Al₂OS₅Si₂ in Cm, monoclinic
functional: DFT (PBEsol)
Hill-averaged shear modulus G_H: 47.90 GPa
Hill-averaged Young's modulus: 119.7 GPa
max. Γ phonon freq. (computed cell): 730.5 cm-1
E_mix (ref. AlSiO₃ and AlSiS₃, both P3̄1m): 61.98 meV/atom
ν_VRH: 0.250
aggregate compressional wave velocity V_P: 7.239 km/s

BiNY₂ in P4/nmm, tetragonal
functional: MACE-MPA-0 (machine-learned potential)
Hill-averaged shear modulus G_H: 32.45 GPa
Hill-averaged Young's modulus: 85.44 GPa
C11: 126.0 GPa
C12: 103.7 GPa
C13: 27.03 GPa
C33: 140.7 GPa

WTiRuNi intermetallic in Pmmm, orthorhombic
functional: PET-OMat-S (machine-learned potential)
Hill-averaged shear modulus G_H: 64.41 GPa
Hill-averaged Young's modulus: 175.9 GPa
ν_VRH: 0.365
aggregate compressional wave velocity V_P: 5.136 km/s
polycrystalline transverse sound velocity: 2.367 km/s
Debye temperature from elastic constants: 328.4 K

cubic S₂Ti
functional: DFT-LDA
Hill-averaged shear modulus G_H: 32.83 GPa
Hill-averaged Young's modulus: 83.03 GPa
C11: 89.52 GPa
C12: 43.32 GPa
C44: 41.56 GPa
ν_VRH: 0.264